Calculated properties

With r2SCAN+rVV10, we obtain for GeSb2Se5 [P21/c] a crystal density of 5.22 g cm⁻³ and a cohesive energy (E_coh) of 3.17 eV per atom.
With r2SCAN, we obtain for Cd2Cr2C [P-3m1, trigonal] a crystal density of 7.66 g cm⁻³, an energy above the convex hull of competing phases of 37 meV per atom, a cohesive energy (E_coh) of 3.31 eV per atom and a DOS at the Fermi level of 0.34 per eV per atom.